Formula & Space group & Case & Method & Remark & Result & observed \\
\hline
monoclinic HfO$_2$ & P2$_1$/c & vanadium hopping between interstitial positions, path: the lowest for long-range travel along one line, charge +2 & r2SCAN & not checked against measurements & migration energy 2.64 eV & - \\
PF$_2$* on the Ni-terminated δ-Ni$_2$Si(100) surface (axes b < a < c) & - & - & rev-vdW-DF2 & this method missed its lab check & energy of formation from HF(g), PH$_3$(g) and H$_2$(g) -2.29 eV & - \\
Al$_3$Sc & Pm$\bar{3}$m & freestanding (110) thin film (t = 0.43 nm), 3-atomic-layer slab with two Al-terminated surfaces & r2SCAN & magnetic here, unlike the bulk, perhaps spuriously; functionals differ widely on its moments & largest local magnetic moment on any atom 0.19 μB; lowest signed atom-resolved magnetic moment (positive along the largest moment) -0.01 μB; net magnetic moment per 6-atom cell (sum of atomic moments) 0.22 μB & - \\
diamond (C) & - & Mg at a substitutional site, defect charge +1, spin moment 3 μ$_B$, concentration 1·10²⁰ cm⁻³, neglecting scattering by free electrons and holes & HSE06 (partly with r²SCAN force constants) + T-matrix and Boltzmann transport & the same calculation in r2SCAN missed its lab check on dopants that give free carriers; leaves out scattering by the defect's spin or reorientation; from a small supercell, whose images affect the defect strongly & phonon thermal conductivity at 200 K 1120 W/(m·K); phonon thermal conductivity at 400 K 571 W/(m·K); phonon thermal conductivity at 600 K 477 W/(m·K) & - \\
α-Al2O3 & R-3c & F on O's site next to a vacancy of O, charge 0, spin 1/2, about C1 symmetry, nucleus: Al with 5 O at 1.88 to 2.01 Å, 2.71 Å from the atom with the most spin & PBEsol on HSE06 geometries & - & ²⁷Al quadrupolar coupling constant -5.58 MHz; atomic spin population (Voronoi partitioning) 0.173 electrons & - \\
gas-phase dissociative ionization e⁻ + Rh(Me-amd)2 → Rh(Me-amd)⁺ + Me-amd + 2 e⁻ & - & Me-amd: N,N'-dimethylacetamidinato & PBE0-D3(BJ)//ωB97X-D3(BJ) & not checked against measurements & thermochemical onset at 0 K 10.12 eV & - \\
anatase TiO$_2$ co-doped with 1 La and 1 P on Ti sites per 8 formula units & - & lowest in energy of the arrangements tried, cell shape and volume relaxed, space group P1, parent anatase cell axes with a ≤ b & PBEsol on r²SCAN+rVV10 geometries & this method missed its lab check; the anatase cell is probably only metastable; the anatase cell is partly reconstructed & electronic contribution to the permittivity along a 5.46; ε$_∞$ (E ∥ b) 4.79; optical permittivity ε$_∞$ along c 4.77 & - \\
cyclo[CH2CH2CH2CH2CH2CH2] adsorbed on Al-terminated γ-TiAl(110) & - & - & detailed balance with unit sticking on r²SCAN+rVV10//rev-vdW-DF2 & the same calculation in rev-vdW-DF2 missed its lab check on binding energies; the slab's lower magnetic state isn't used & log10 of the desorption rate constant in s⁻¹ at 200 °C 11.6; log10 of the desorption rate constant in s⁻¹ at 300 °C 12.1; log10 of the desorption rate constant in s⁻¹ at 400 °C 12.4 & - \\
gas-phase reaction Si(NMe2)3(NiPr2) → Si(NHiPr)(NMe2)3 + propene & - & - & ωB97M-V//PBE0-D3(BJ) & not checked against measurements & ΔrH(298 K) 50.3 kJ mol⁻¹; Δ$_r$G (298 K, 1 bar) -12 kJ mol⁻¹; Δ$_r$G (500 K, 1 bar) -53 kJ mol⁻¹; Δ$_r$G (700 K, 1 bar) -93 kJ mol⁻¹ & - \\
solid LaCl$_3$ & P63/m & etch reaction LaCl3(s) + pyridine(g) → LaCl3(py)(g) (py = pyridine) & r²SCAN+rVV10 & - & ΔE$_{rxn}$ per atom removed (overall reaction) 2.12 eV & - \\
F interstitial defect in a low-density amorphous InGaZnO$_4$ network (5.53 g cm⁻³) & - & fluoride site at q = -1, bond lengths F–In 2.20 and 2.20 Å, F–Zn 2.30 Å, E$_F$ at the CBM, relative to ½F$_2$ & HISS & a learned potential made the glass; not checked against measurements; one site in one model & formation energy in charge state -1 -3.97 eV & - \\
wurtzite GaN & P63mc & B on Ga's site next to F on N's site, in its lowest form at each charge & HSE06 & not checked against measurements & formation energy relative to the unstrained crystal at -1.5% hydrostatic volume strain, charge +2, Fermi energy at the valence band edge -80 meV; formation energy relative to the unstrained crystal at +1.5% hydrostatic volume strain, charge +2, Fermi energy at the valence band edge 71 meV; change in defect formation energy at -2% biaxial strain in the (001) plane for charge state +2, with the Fermi level at the VBM 45 meV; change in defect formation energy at +2% biaxial strain in the (001) plane for charge state +2, with the Fermi level at the VBM 160 meV; strain-induced shift in formation energy for the lowest-energy defect orientation, uniaxial stress along [100], -1% strain, q = +2, E$_F$ = E$_{VBM}$ 11 meV; strain-induced shift in formation energy for the lowest-energy defect orientation, uniaxial stress along [100], +1% strain, q = +2, E$_F$ = E$_{VBM}$ 18 meV & - \\
gas-phase dissociative ionization e⁻ + SiF2(OSiMe3) → SiF(OSiMe3) + F⁺ + 2 e⁻ & - & - & r²SCAN-D4//ωB97X-D3(BJ) & not checked against measurements & thermochemical onset at 0 K 22.38 eV & - \\
dissociation of adsorbed NH$_2$NH into adsorbed NH$_2$N and H on Ni(111) & - & - & optB88-vdW//rev-vdW-DF2 & not checked against measurements & reaction energy E$_{rxn}$, non-interacting separate adsorbates -0.15 eV & - \\
an O vacancy near the interface of Al2O3 on GaN(0001) & - & 0.8 Å into the amorphous Al2O3 from interface 1, the Ga face, (0001), of GaN against Al2O3, total charge +2, reaction: H in the O vacancy + H on a nearby anion → the vacancy + H2 & HISS + transition-state theory with a kT/h prefactor & one path at one site in one model; not checked against measurements & log10 of the ZPE-corrected forward rate constant in s⁻¹ at 125 °C -8.5; log10 of the ZPE-corrected forward rate constant in s⁻¹ at 400 °C 0.5; log10 of the ZPE-corrected reverse rate constant in s⁻¹ at 125 °C 5.8; log10 of the ZPE-corrected reverse rate constant in s⁻¹ at 400 °C 8.9 & - \\
rocksalt MgO & - & H at an interstitial site, at the energy minimum of the migration path & PBEsol & a rival form or path lies close; not checked against measurements & relaxation volume (charge state +1, electron reservoir at the VBM) 5.0 Å3; relaxation volume (charge state +1, electron reservoir at the CBM) 14.8 Å3 & - \\
the reaction Ir(CH2CHCH2)(CO)3* + O* → Ir(CH2CHCH)(CO)3* + OH* on Ir(211) & - & - & rev-vdW-DF2 & this method puts whole depositions too far uphill & reaction energy E$_{rxn}$, non-interacting separate adsorbates -0.72 eV & - \\
Ni(CH$_2$CHCH$_2$)$_2$ on the mixed nickel/silicon-terminated NiSi (111) surface & - & - & rev-vdW-DF2 & this method missed its lab check on binding energies & Gibbs free energy change on adsorption (harmonic) at 200 °C and 10 Pa -1.78 eV; Gibbs free energy change on adsorption (harmonic) at 300 °C and 10 Pa -1.49 eV; Gibbs free energy change on adsorption (harmonic) at 400 °C and 10 Pa -1.21 eV & - \\
the reaction CH2CCH* + O* → CHCCH* + OH* on W(110) & - & - & harmonic transition-state theory on optB88-vdW//rev-vdW-DF2 & the same calculation in rev-vdW-DF2 missed its lab check on barriers & log10(k$_f$/s⁻¹) at 200 °C, per site at unit coverages -5.0; log10(k$_f$/s⁻¹) at 300 °C, per site at unit coverages -1.8; log10(k$_f$/s⁻¹) at 400 °C, per site at unit coverages 0.4; log₁₀(k_−1/s⁻¹), reverse step, per site with θ = 1 for each reacting adsorbate, T = 300 °C 8.1 & - \\
hydroxylated m-ZrO$_2$($\bar{1}$11) with 4.5 bridging OH/nm² & - & reaction O-H* + HfCl4 → O-HfCl3* + HCl at a full inhibitor layer of butylphosphonic acid (bound by BuPO3H2 + OH* → PC4H10O3* + H2O; 4.5 per nm²), A = 1.33 nm², P = 10 Pa & transition-state theory on ωB97M-V//r²SCAN+rVV10 & not checked against measurements; from a constrained structure, not a true saddle; the reference layer relaxed to a lower form; with estimated vibrations & log10 of the rate constant from the adsorbed state in s⁻¹ at 250 °C -34.2 & - \\
Si(110), with one H on each top Si atom & - & reaction PH3 → PH2* + H* (opening one of the surface's Si-Si bonds), 1.25 nm² cell, gas at 10 Pa & transition-state theory on HSE06-D3(BJ)//r²SCAN+rVV10 & r2SCAN+rVV10 missed its lab check on sticking probabilities & E$_a$(from adsorbed state, 250 °C) in the Arrhenius rate law 1.76 eV; log10 of the rate constant from the adsorbed state in s⁻¹ at 250 °C -6.0; log10 of the reverse rate constant in s⁻¹ at 250 °C -0.3; log10(forward TOF / s⁻¹) at 250 °C, without the back reaction -13.9 & - \\
NbSi$_2$ & P6$_4$22 & (10$\bar{1}$1)-oriented surface, outer planes as cut: Si/NbSi/Nb/NbSi at depths of 0.0/0.5/1.1/1.7 Å & optB88-vdW//rev-vdW-DF2 & not checked against measurements & E$_{vac}$ − E$_F$ 4.67 eV & NbSi2 (P6222): work function = 4.34 eV \\
the aqueous cleavage of the Sn-O bond of Sn(OH)3-OSn(OH)2CH3 (a cluster model of a tin-oxo resist) by HF with H3O⁺ & - & 3 further explicit waters, etchant at 1 mol/L, its parts already together, a path on which the metal first binds the new group & ωB97M-V/SMD//B3LYP-D4 & this method missed its lab check; includes the metal's uptake of water; the metal may hold too few waters; forms with a further bridge, which can be much lower, were left out & ΔG of the reactant complex vs. separated reactants (25 °C) -92.4 kJ mol⁻¹; relative Gibbs energy of TS1 (Sn-F formation, 25 °C, separated reactants taken as zero) -46.9 kJ mol⁻¹; ΔG(INT1) at 25 °C relative to separated reactants (scissile bond intact, incoming non-water ligand coordinated to the metal) -106.9 kJ mol⁻¹; ΔG(separated reactants → TS2) at 25 °C with 2 H transfers in TS2 -87.6 kJ mol⁻¹; relative Gibbs energy ΔG of INT2 (bond uncleaved, incoming non-water group bound to the metal, 25 °C, separated reactants as zero) -114.0 kJ mol⁻¹; free energy at 25 °C of the third activated complex (cleavage of the Sn-O bond) with the separated reactants taken as zero -77.6 kJ mol⁻¹ & - \\
anatase cell of 8 TiO$_2$ units in which aluminum replaces 2 of the titanium atoms and 1 oxygen atom is missing & - & lowest arrangement found, (001) film at 0% biaxial strain, space group P-1, the ideal anatase cell's axes a ≤ b, single domain at 0 K and fixed strain & LDA & the same calculation in r2SCAN+rVV10 missed its lab check; the anatase cell is partly reconstructed; its symmetry isn't settled & effective out-of-plane k value over ±1 MV/cm 18.5; out-of-plane ΔP at 1 MV/cm 1.55 μC/cm²; volumetric energy storage density (ESD) at 1 MV/cm applied across the film thickness 0.77 J/cm³ & - \\
h-BN-like GaN with 33.3% In substitution on the cation sublattice, layers constrained to be planar & - & Ga$_{32}$In$_{16}$N$_{48}$ SQS supercell, one configuration, coherent with wurtzite (0001) at -2% biaxial strain & PBEsol & not checked against measurements & total energy difference with respect to the wurtzite-phase film 578.0 meV per formula unit & - \\
H loss from cyclo[CH$_2$CH$_2$CH$_2$CH$_2$CH$_2$CH$_2$CH$_2$CH$_2$]* to the surface, giving cyclo[CH$_2$CH$_2$CH$_2$CH$_2$CH$_2$CH$_2$CH$_2$CH]* + H*, on Rh(211) & - & - & rev-vdW-DF2 & this method missed its lab check & activation energy from the adsorbed reactant 0.49 eV; energy of the activated complex relative to the reactant in the gas phase -0.47 eV & - \\
N on O's site in amorphous In-Zn oxide (In:Zn = 2:1) & - & at an O site originally bonded to In at 2.05 Å, In at 2.10 Å, In at 2.20 Å, In at 2.34 Å, Fermi level at the conduction band minimum, against ½N2 and ½O2 & HSE06 & a learned potential made the glass; not checked against measurements, and a related check on crystals missed; one site in one model & formation energy in charge state +1 4.69 eV; formation energy in charge state -1 5.26 eV & - \\
O vacancy with one H inside, in amorphous InGaO (cation ratio In:Ga = 1:2) & - & E$_F$ at the conduction band edge, referenced to half the total energies of O$_2$ and H$_2$ & DD-PBE0 & a learned potential made the glass; not checked against measurements; some of its traps are shallow in r2SCAN, and may ionise in a larger cell & SD of E$_{form}$ over sites (charge state -1) 0.59 eV & - \\
SiCl$_2$I$_2$* → SiClI$_2$* + Cl* on the Si/Ti-terminated C54-TiSi$_2$(131) surface (lattice parameters a < b < c) & - & - & RPBE//rev-vdW-DF2 & not checked against measurements; an adsorbate has partly split & reaction energy E$_{rxn}$, non-interacting separate adsorbates -1.49 eV & - \\
[Ni(S$_2$O$_3$)(H$_2$O)$_5$] in aqueous solution & - & octahedral, triplet, ligand bound by 1 S; ligand, in any protonation state: thiosulfate & B3LYP-D4/C-PCM with 12 explicit outer waters & - & average Ni–S(ligand) bond length 2.466 Å; average Ni–O$_w$ bond distance 2.119 Å; no. of H-bonds donated to outer H₂O 8; H-bond count with outer waters (solute as acceptor) 8 & - \\
zincblende SiGe & - & C at an interstitial site, ordered alloy, lowest-energy configuration along the migration path & r2SCAN & not checked against measurements & relaxation volume of the defect with charge 0 9.7 Å3 & - \\
OSG network (SiCOH) of composition Si$_{27}$C$_{18}$O$_{45}$H$_{54}$ with 1.5 silicon atoms per CH3 group & - & reaction Si-O + H2S → Si-SH + H-O of one molecule with one Si-O bond, one bond selected for low E$_{TS}$, r = 1.63 Å, θ(Si–O–Si) = 140°, nearest neighbors of attacked Si: 3 O and 1 C, of leaving O: 2 Si & r²SCAN+rVV10 & not checked against measurements; the glass is a bond-switching model & encounter complex energy relative to the infinitely separated molecule and glass -0.42 eV & - \\